The W-S complex formed by replacing two Cu atoms with one W and one S in copper [Fm$\bar{3}$m, cubic] (108-atom host supercell) was studied in r2SCAN meta-GGA, where its distance between the tungsten and sulfur atoms in the most energetically favorable arrangement found equals 2.38 angstrom.

gaseous WSF⁻ (triplet, anion of: fluorosulfidotungsten) was studied in ωB97X-D3(BJ) (remark: a ground state's spin is unsure), where its W-S internuclear distance equals 2.152 angstrom, its W-F internuclear distance equals 1.934 angstrom and its angle F-W-S equals 180 deg.

gaseous WSF3⁺ (singlet, cation of: trifluorosulfidotungsten) was studied in ωB97X-D3(BJ), where its W-S internuclear distance equals 2.047 angstrom, its centre-to-ligand W–F distance equals 1.798 angstrom, its fluorine–tungsten–fluorine angle equals 112 deg and its angle F-W-S equals 106 deg.